r2SCAN+rVV10 run on (Y, V) co-doped rutile TiO2 with 1 Y and 1 V on Ti sites in 8 formula units, lowest-energy config. found, stress = 0, SG Cm (remark: not checked against measurements; functionals give different forms of the rutile cell) finished: O contribution to the valence band maximum = 0.98, fractional contribution of titanium to the conduction band edge = 0.48, fractional contribution of vanadium to the conduction band edge = 0.41, fractional contribution of oxygen to the conduction band edge = 0.09
r2SCAN+rVV10 run on a (101) superlattice of rutile TiO2 and SnO2, 1 and 1 cation planes in turn, stress-free, space group Pc (remark: not checked against measurements) finished: O contribution to the valence band maximum = 0.99, fractional contribution of titanium to the conduction band edge = 0.85, fractional contribution of tin to the conduction band edge = 0.10, fractional contribution of oxygen to the conduction band edge = 0.05
r2SCAN+rVV10 run on Ruddlesden-Popper Sr3Hf2O7, (001) film at +2% biaxial strain, space group Cmc21 (remark: not checked against measurements) finished: O contribution to the valence band maximum = 0.95, fractional contribution of hafnium to the conduction band edge = 0.82, fractional contribution of strontium to the conduction band edge = 0.13, fractional contribution of oxygen to the conduction band edge = 0.05
r2SCAN+rVV10 run on Sr-deficient perovskite SrTiO3 with 1 Sr-site vacancy and 2 Sr-site Gd per 4 f.u., most stable configuration found, stress-free, Pm symmetry (remark: not checked against measurements; 4f levels left out) finished: O contribution to the valence band maximum = 0.95, fractional contribution of titanium to the conduction band edge = 0.93, fractional contribution of oxygen to the conduction band edge = 0.05
r2SCAN+rVV10 run on 8-formula-unit SrZrO3 perovskite supercell with 6 Ca substituted for Sr, single stress-free SQS cell, P21/m (remark: not checked against measurements) finished: O contribution to the valence band maximum = 0.95, fractional contribution of zirconium to the conduction band edge = 0.85, fractional contribution of oxygen to the conduction band edge = 0.08
r2SCAN+rVV10 run on TiO2 (rutile phase, 8-f.u. supercell, 1 Ti replaced with Hf), coherently strained (110) film, biaxial ε∥ = -2%, C2/m symmetry (remark: not checked against measurements; for one orientation of the dopants) finished: O contribution to the valence band maximum = 0.97, fractional contribution of titanium to the conduction band edge = 0.91, fractional contribution of oxygen to the conduction band edge = 0.07
r2SCAN+rVV10 run on (Be, Sb) co-doped rutile TiO2 with 1 Be and 2 Sb on Ti sites in 8 formula units, most stable of the configurations tested, unstressed, P1 space group (remark: not checked against measurements; the rutile cell is partly reconstructed) finished: O contribution to the valence band maximum = 0.98, fractional contribution of titanium to the conduction band edge = 0.63, fractional contribution of oxygen to the conduction band edge = 0.20, fractional contribution of antimony to the conduction band edge = 0.17
r2SCAN+rVV10 run on SrTiO3 (perovskite, 8 f.u. cell, 2 La in place of Sr, 2 Ga in place of Ti), one quasi-random cell, stress-free, space group Amm2 (remark: not checked against measurements; its symmetry isn't settled) finished: O contribution to the valence band maximum = 0.97, fractional contribution of titanium to the conduction band edge = 0.95